compound & symmetry & functional & result \\
\hline
La$_{2}$NiY & Pnma & r2SCAN meta-GGA & field gradient Vzz (La) -6.51 ×10²¹ V/m²; field gradient's asymmetry (La) 0.57; quadrupole coupling size (La) 32.4 MHz; highest NQR line (La) 6.71 MHz; field gradient Vzz (Y) -5.44 ×10²¹ V/m²; field gradient's asymmetry (Y) 0.07 \\
SrAgAs & P63/mmc & HSE06 + spin-orbit coupling & undoped Seebeck coefficient (a, 300 K) -268 μV/K; undoped Seebeck coefficient (a, 600 K) -158 μV/K; undoped Seebeck coefficient (a, 900 K) -86 μV/K; undoped Seebeck coefficient (c, 300 K) -364 μV/K; undoped Seebeck coefficient (c, 600 K) -188 μV/K; undoped Seebeck coefficient (c, 900 K) -122 μV/K \\